Computed values

[r2SCAN+rVV10] orthorhombic GeSeS [#25], absolute temperature 600 K: cutoff frequency for 50% of the phonon heat transport = 59 cm⁻¹, cutoff frequency for 90% of the phonon heat transport = 130 cm⁻¹
[DFT (r2SCAN)] VS [Cmcm], at 600 K: cutoff frequency for 50% of the phonon heat transport = 96 cm⁻¹, cutoff frequency for 90% of the phonon heat transport = 193 cm⁻¹
[DFT (r2SCAN)] BaPt4As6 [C2/c], at 600 K: cutoff frequency for 50% of the phonon heat transport = 43 cm⁻¹, cutoff frequency for 90% of the phonon heat transport = 94 cm⁻¹
[DFT (r2SCAN)] NaGeO(AsO4) [C2/c], at 600 K: cutoff frequency for 50% of the phonon heat transport = 75 cm⁻¹, cutoff frequency for 90% of the phonon heat transport = 297 cm⁻¹